DFT results

According to PET-OMat-S (machine-learned potential), triclinic AuCuGaInSe3Te [P1] has a heat of formation of -0.35 eV per atom.
According to HSE06+D3(BJ), monoclinic Br2ClIPt [C2/m] has a heat of formation of -0.52 eV per atom.
At the PBEsol level, rhombohedral MoTa2V3 [R-3m] shows a heat of formation of -0.15 eV per atom.
At the r2SCAN+rVV10 level, tetragonal CoMo2NiTi8 [I4/mmm] shows a heat of formation of -0.11 eV per atom.
At the r2SCAN level, monoclinic BaO6PdS2 [C2/c] shows a heat of formation of -1.62 eV per atom.
At the RPA@r2SCAN level, trigonal F2N2SiSr2 [P-3m1] shows a heat of formation of -2.10 eV per atom.
According to BEEF-vdW, trigonal BeS3TeZn3 [P3m1] has a heat of formation of -0.70 eV per atom.
At the MACE-MPA-0 (machine-learned potential) level, Ta4Mo5 [P-3m1] shows a heat of formation of -0.19 eV per atom.
At the r2SCAN level, trigonal HfPt2Se4Te2 [P-3m1] (remark: doubtful: it includes the strain energy of another functional's geometry) shows a heat of formation of -0.79 eV per atom.
According to revTPSS, trigonal Bi2Ge2S5 [P-3m1] (remark: doubtful: it includes the strain energy of another functional's geometry) has a heat of formation of -0.31 eV per atom.
According to MACE-MPA-0 (machine-learned potential), trigonal MoP2V [P-3m1] has a heat of formation of -0.72 eV per atom.
According to SOGGA, rhombohedral FeW3 [R-3m] has a heat of formation of 0.17 eV per atom.
According to PET-MAD-S 1.6 (machine-learned potential), GaAl3N2Sb2 [P-4m2] has a heat of formation of -0.59 eV per atom.
According to LDA, SrMn2Bi2 [P-3m1] (remark: not the ground state; doubtful: it includes the strain energy of another functional's geometry) has a heat of formation of 0.33 eV per atom.
At the r2SCAN level, tetragonal Ga3GeIr4 [P4/mmm] shows a heat of formation of -0.31 eV per atom.
At the MS2 level, BaCaAlAu2 [I-4m2] (remark: doubtful: it includes the strain energy of another functional's geometry) shows a heat of formation of -0.51 eV per atom.
At the PBEsol level, trigonal Ba2CaMg6Sb6 [P-31m] shows a heat of formation of -0.75 eV per atom.
According to PET-OMAD-S (machine-learned potential), rhombohedral MgPb3Se5Sn [R3m] has a heat of formation of -0.64 eV per atom.
According to PBEsol, orthorhombic BaEuGe6Ir2 [Amm2] has a heat of formation of -0.62 eV per atom.
According to MACE-MPA-0 (machine-learned potential), cubic NbNiSn [F-43m] has a heat of formation of -0.28 eV per atom.
At the r2SCAN level, RbLi2F3 [I4/mmm] shows a heat of formation of -3.06 eV per atom.
At the optB88-vdW level, trigonal As5B2Ga4Sb [P3m1] (remark: doubtful: it includes the strain energy of another functional's geometry) shows a heat of formation of -0.02 eV per atom.
According to LDA, tetragonal aluminum telluride (Al2Te3) [I41md] has a heat of formation of -0.41 eV per atom. As measured, Al2Te3 (phase not stated) has a formation enthalpy of -76.2 kcal/mol, or -0.661 eV/atom (298 K, calorimetry).
At the AM05 level, PtPdIn [C2/m] (remark: doubtful: it includes the strain energy of another functional's geometry) shows a heat of formation of -0.46 eV per atom.